crystal	system	theory	remark	electronic energy change of the reaction, ΔE [eV]	reaction free energy ΔG(T = 200 °C, pi = 1 bar for each gas) [eV]	reaction free energy ΔG(T = 300 °C, pi = 1 bar for each gas) [eV]	reaction free energy ΔG(T = 400 °C, pi = 1 bar for each gas) [eV]
reaction Ru(CH2CHCH2)2(cod)(g) + 5/3 chd(g) → Ru(s) + 5/3 cyclo[CH2CH2CH2CH2CHCH](g) + 14/3 CH2CCH2(g)	chd: 1,3-cyclohexadiene, cod: 1,5-cyclooctadiene	RPBE//rev-vdW-DF2	this method missed its lab check, putting depositions too far uphill	3.42	-0.52	-1.25	-1.97
reaction Mo(N(CH3)2)4(g) → Mo(s) + 4 HCN(g) + 4 H2(g) + 4 CH3(g)	-	optB88-vdW//rev-vdW-DF2	this method missed its lab check, putting depositions too far uphill	13.20	3.74	2.12	0.49